{"formula": "rhombohedral Br₆MnNa₂Sn", "sg": "R3", "xc": "DFT (LDA)", "remark": "doubtful: it includes the strain energy of another functional's geometry", "energy of formation [eV/atom]": -1.22}
{"formula": "hexagonal Al₂IrMg₄Pt", "sg": "P6̄m2", "xc": "DFT-PBEsol", "energy of formation [eV/atom]": -0.59}
{"formula": "tetragonal Ni₂RhTa", "sg": "P4/mmm", "xc": "DFT-r2SCAN", "energy of formation [eV/atom]": -0.44}
{"formula": "In2Au3Sb5", "sg": "R3m", "xc": "DFT (LDA)", "remark": "doubtful: it includes the strain energy of another functional's geometry", "energy of formation [eV/atom]": 0.12}